Simulation summary

## Fe6AlIn3Si6 (P1)
DFT (PBEsol) results
energy relative to the composition-weighted average of Fe₃Al₂Si₃ and Fe₃In₂Si₃ in their P-1 forms: 1.502 meV/atom